Computed values

| Formula | Space group | Theory | Calculated energy band gap [eV] |
|---|---|---|---|
| CsCrV2O7 | P2/c | DFT-HSE06 | 3.08 |